DFT results

crystal & system & theory & remark & ground-state q_Bader(Ru) [e] & final-state Bader charge of Ru, including the core-hole charge [e] & spread of initial-state Ru 3d5/2 binding-energy shifts over like sites (maximum minus minimum) [eV] \\
\hline
Ru(0001)-(2×2) with 0.25 ML of O in hcp sites & surface Ru atom (bonded to O and 9 Ru, and to Br of the adsorbate; 1.1 Å below the adsorbate-free surface's top heavy atom; one of 3 alike) beside reacted TiBr4 (split into Br3Ti (on O and Ru) and Br (on Ru)), at a coverage of 0.99/nm² & r2SCAN on r2SCAN+rVV10 geometries & other products may be lower & 0.31 & -0.01 & 0.18 \\